When the Mn2Pt5Ga (111) surface [Cmmm, #65] is calculated with r2SCAN meta-GGA, the surface energy γ is 1.91 J m-2.
We ran r²SCAN+rVV10 on BiInTe [R-3m, #166] and found that its compression modulus is 26 GPa.
We ran r2SCAN meta-GGA on ZrSnTe [P4/nmm, #129] and found that its computed E_g is 0.00 eV.
We ran HSE06 hybrid DFT on CuRuO4 [Cmmm] and found that its ΔH_f is -0.60 eV per atom.